We ran PBE0-D3(BJ) on the gas-phase reaction HfCl3(NEt2) → HfCl3(NHEt) + C2H4 (remark: not checked against measurements) and found that its one-step activation enthalpy at 298 K is 315.5 kJ mol⁻¹ and its single-step entropy of activation, ΔS‡, at 298 K and 1 bar is 0 J/(mol K).
When the gas-phase dissociative ionization e⁻ + BH(OtBu) → BH⁺ + OtBu + 2 e⁻ is calculated with CCSD(T)//ωB97X-D3(BJ) (remark: not checked against measurements), the thermochemical threshold at 0 K is 14.85 eV.
We ran DFT (r2SCAN) on oxygen interstitial (O_i) in amorphous InGaZnO4 (at a site where it rests at charge 0 as a peroxide ion, with O bonded to Ga at 1.99 Å, Zn at 2.06 Å, In at 2.30 Å, and O bonded to Zn at 1.99 Å, Zn at 2.20 Å, Fermi level at the conduction band minimum, against ½O2) (remark: a learned potential made the glass; not checked against measurements, and a related check on crystals missed; one site in one model; the holes would rather be in the valence band) and found that its formation energy at charge 0 is 0.94 eV.
When wurtzite Al0.833Zn0.083Hf0.083N, 180° domain wall, (10-10) wall plane (IDB*-type inversion domain wall (zigzag), one random occupation of a 216-site cell) is calculated with r2SCAN+rVV10, the mean Al bond length in the bulk-like region of a domain is 1.897 Å, the mean Zn bond length in the bulk-like region of a domain is 2.038 Å, the mean Hf bond length in the bulk-like region of a domain is 2.032 Å, the average aluminum bond length at the domain wall is 1.892 Å, the average zinc bond length at the domain wall is 2.023 Å and the average hafnium bond length at the domain wall is 2.057 Å.
When an O atom (bonded to 2 In and 1 Ga; 3.46 Å from the defect) at an O vacancy (charge +2; the missing O was bonded to 4 In; nearest metals In at 2.0 Å, In at 2.2 Å, In at 2.5 Å, Ga at 3.2 Å and In at 3.5 Å) in amorphous indium gallium oxide with an atomic In:Ga ratio of 1:2 is calculated with LAK on r2SCAN geometries (remark: such values missed their lab check; a learned potential made the glass; includes a lasting rearrangement of the glass; the sign means little, as η is near 1), the C_Q(¹⁷O) is 5.74 MHz.
We ran optB88-vdW//r2SCAN+rVV10 on the reaction Ru(PhEt)(Et-chd) → Ru(PhEt)* + Et-chd (Ru(PhEt)(Et-chd) = (1-ethyl-1,4-cyclohexadiene)(ethylbenzene)ruthenium) on a-TiO2 with an OH site density of 4.1 sites/nm² (supercell area of 1.46 nm²) (remark: r2SCAN+rVV10 missed its lab check on barriers; a higher saddle may lie on the way; a lower path may exist; its electronic state is in doubt; may be too low, as electrons probably enter the slab's coarsely sampled conduction band; one patch of a glass that a learned potential made) and found that its ΔETS (vs. separated reactants) is -0.47 eV.
When I atom transfer from adsorbed SiI3 to the Si-terminated TaSi2(10-12) surface, leaving SiI2* is calculated with harmonic transition-state theory on optB88-vdW//rev-vdW-DF2 (remark: the same calculation in rev-vdW-DF2 missed its lab check on barriers), the log10 of the forward rate coefficient in s⁻¹ at 200 °C is 11.8, the log10 of the forward rate coefficient in s⁻¹ at 300 °C is 11.9 and the log10 of the forward rate coefficient in s⁻¹ at 400 °C is 12.0.
We ran r2SCAN with semicore states on an O atom (bonded to 4 Zn at 2.01 to 2.04 Å) in amorphous gallium zinc oxide with an atomic Ga:Zn ratio of 1:2 (pristine structure from quench run 1) (remark: such values missed their lab check; a learned potential made the glass) and found that its C_Q(¹⁷O) is 3.57 MHz.
When the reaction [C2H5O]* + Hf(NMe2)4 → NMe2* + [C2H5O]Hf(NMe2)3 (Hf(NMe2)4 = tetrakis(dimethylamido)hafnium) at a full inhibitor layer of ethanol (bound by EtOH + OH* → C2H5O* + H2O; 5.9 per nm²), less one molecule per cell, on amorphous HfO2 with 6.7 OH per nm² (1.19 nm² cell, gas at 10 Pa) is calculated with transition-state theory on ωB97M-V//r2SCAN+rVV10 (remark: not checked against measurements; a higher saddle may lie on the way; an unconfirmed saddle; one patch of a glass that a learned potential made; with estimated vibrations), the decadic logarithm of the rate coefficient in s⁻¹ for reaction out of the adsorbed state at 250 °C is -10.7.
When V (single atom) / free-standing pristine 1L 1T-PtSe2 (at its adsorption site) is calculated with r2SCAN+rVV10, the Bader charge on the V atom is 1.15 e, the local magnetic moment on the V atom from Hirshfeld partitioning is 2.66 μ_B, the total magnetisation is 3 μ_B, the nearest-neighbour V–Se distance is 2.41 Å and the nearest-neighbour V–Pt distance is 2.50 Å.
When Y-doped wurtzite AlN with Y on 16.7% of cation sites ((0001)-oriented film at -1% epitaxial strain, biaxial, one Al40Y8N48 special quasirandom structure, uniform switching through the hexagonal layered (h-BN-type) phase) is calculated with r2SCAN+rVV10 (remark: not checked against measurements), the ΔEsw (switching barrier) is 466.0 meV per formula unit and the energy difference between the reversed and initial states at fixed dopant positions is 6.4 meV per formula unit.
When acac* + HCOOH* → Hacac* + HCOO* on Mo(321) (Hacac: acetylacetone (enol), acac: acetylacetonate) is calculated with r2SCAN+rVV10//rev-vdW-DF2 (remark: not checked against measurements), the reaction energy at infinite separation of the adsorbed species is -0.12 eV.
When Gd substituting for Hf at the 180° domain wall on (100) in ferroelectric orthorhombic (Pca2_1) HfO2 (defect of charge -1 at (0, 0, 0) in paraelectric parent coordinates, one per 51 Å² of wall, tetragonal pattern unreversed, polar layers unshifted) is calculated with HSE06 on r2SCAN+rVV10 geometries (remark: not checked against measurements; uncorrected for its images' field, which can attract the wall), the absolute energy difference between the two domains is 0.003 eV.
When the reaction Mo(NMe2)3* + H2 → MoH(NMe2)2* + HNMe2 on O-bound tris(dimethylamido)molybdenum fragment from the reaction of Mo(NMe2)4 with surface O-H (byproduct HNMe2) on amorphous SiO2 having 4.1 OH per nm² (surface cell area 1.45 nm², p = 10 Pa) is calculated with transition-state theory on r2SCAN+rVV10 (remark: not checked against measurements; a structure isn't fully relaxed; one patch of a glass that a learned potential made; the adsorbed molecule has a nearly broken bond; the slab has a lower form), the log10 of the net turnover frequency in s⁻¹ at 150 °C, neglecting competing reactions is -7.8, the log10 of the net turnover frequency in s⁻¹ at 250 °C, neglecting competing reactions is -5.7, the log10 of the net turnover frequency in s⁻¹ at 350 °C, neglecting competing reactions is -4.3 and the log10 of the net turnover frequency in s⁻¹ at 450 °C, neglecting competing reactions is -3.3.
We ran harmonic transition-state theory on RPBE//rev-vdW-DF2 on the reaction Ru(Me-amd)(CO)2* → Ru(Me-amd)(CO)* + CO* on Ru(10-15) (Me-amd: N,N'-dimethylacetamidinate) and found that its log10 of the forward rate coefficient in s⁻¹ at 200 °C is 13.0, its log10 of the forward rate coefficient in s⁻¹ at 300 °C is 13.1, its log10 of the forward rate coefficient in s⁻¹ at 400 °C is 13.1 and its log10 of the backward rate constant in site⁻¹ s⁻¹ at 300 °C and unit coverages is 11.6.
When the ligand detachment step Ir(CH3C(O)CC(CH3)O)(CH3COCHCOCH3)* → Ir(CH3COCHCOCH3)* + CH3C(O)CC(CH3)O* on Ir(111) (acac: acetylacetonate) is calculated with rev-vdW-DF2 (remark: this method missed its lab check), the activation energy from the adsorbed reactant is 0.96 eV.
We ran DD-PBE0 on r2SCAN geometries on Ru interstitial in a-Y2Si2O7 (q = +2, midgap Fermi level, mean over the most stable site in each supercell) (remark: not checked against measurements; a learned potential made the glass) and found that its E_sol vs. isolated Ru atom is -3.14 eV.
We ran hybrid DFT (HSE06) on carbon hopping between interstitial positions in sapphire (Al2O3) (path: the lowest for long-range travel, charge -2) (remark: not checked against measurements) and found that its lowest principal value of the migration dipole tensor, P_saddle − ⟨P_ground⟩ with the ground state averaged over its orientations (positive when it dilates the lattice) is -9.1 eV, its intermediate principal value of the saddle-point elastic dipole tensor relative to the orientation-averaged ground state (positive = expansive) is 7.0 eV and its largest eigenvalue of ΔPij = Pij(saddle) − ⟨Pij(ground state)⟩ averaged over orientations (positive for lattice expansion) is 17.7 eV.
We ran RPBE ΔSCF on r2SCAN+rVV10 geometries on a surface Co atom (bonded to H and 9 Co; level with the adsorbate-free surface's top heavy atom; one of 2 alike) beside reacted H2 (split into 2 × H (on Co)) on bare Co(0001) surface (θ = 1.19 nm⁻²) (remark: other products may be lower; about the mean of a spin-split line) and found that its Co 2p3/2 CLS relative to the substrate component is -0.09 eV.
When a single gas-phase pair of neutral Mn and Ga atoms (lowest-lying state found, classical elastic scattering, repulsive part of the interaction, vs. relative kinetic energy) is calculated with scalar-relativistic CCSD(T) (remark: not checked against measurements; less sure, as one determinant describes the pair poorly), the elastic momentum-transfer cross section Qm at 100 eV is 3.61 Å², the elastic momentum-transfer cross section Qm at 300 eV is 2.18 Å², the elastic momentum-transfer cross section Qm at 1000 eV is 1.12 Å² and the elastic momentum-transfer cross section Qm at 3000 eV is 0.578 Å².
We ran DFT (r2SCAN) on Co at the coincidence interface of Cu(111) with bcc Ta(110) (substituting on the most compressed Cu site, one solute atom per 0.78 nm², matched at 14:10 surface cells, rotated by 10.2°, Ta strained by 3.1% and -2.7%) (remark: not checked against measurements; an idealized interface, with no sites tried inside the Ta) and found that its segregation energy from substitutional solution in bulk copper (negative when the solute is bound) is 0.01 eV.
When the reaction of SiCl(CH3)3 with CH3OH to form SiCl(CH3)2(OCH3) and CH4 in the gas phase is calculated with transition-state theory with Eckart tunneling on PW6B95-D3(BJ)//ωB97X-D3(BJ) (remark: the same calculation in ωB97M-V missed its lab check on rates), the log10 of the high-pressure-limit rate constant (cm³ molecule⁻¹ s⁻¹) at 100 °C is -36.3, the log10 of the high-pressure-limit rate constant (cm³ molecule⁻¹ s⁻¹) at 200 °C is -31.7, the log10 of the high-pressure-limit rate constant (cm³ molecule⁻¹ s⁻¹) at 300 °C is -28.7 and the log10 of the high-pressure-limit rate constant (cm³ molecule⁻¹ s⁻¹) at 400 °C is -26.6.
When CH2C(O)CHC(CH)O/Pt(111) is calculated with rev-vdW-DF2, the minimum adsorbate–surface C–Pt distance is 2.06 Å, the minimum adsorbate–surface O–Pt distance is 2.13 Å, the longest C–C bond in the adsorbed species is 1.52 Å and the longest C–O bond in the adsorbed species is 1.29 Å.
We ran optB88-vdW//rev-vdW-DF2 on F atom transfer from adsorbed SiFN(CH3)2 to the Si-terminated Mo3Si(110) surface, leaving SiN(CH3)2* (remark: not checked against measurements) and found that its reaction energy at infinite separation of the adsorbed species is 0.46 eV.